Computed values

OFR2 gives ordered Bi2Se1.5S0.5Te in Pm (remark: doubtful: it includes the strain energy of another functional's geometry) an energy relative to the composition-weighted average of Bi2Se2Te and Bi2S2Te in their R-3m forms of 0.414 meV per atom.

OFR2 predicts that Bi2SeSTe in Cm (remark: doubtful: it includes the strain energy of another functional's geometry) has an energy relative to the composition-weighted average of Bi2Se2Te and Bi2S2Te in their R-3m forms of 0.433 meV per atom.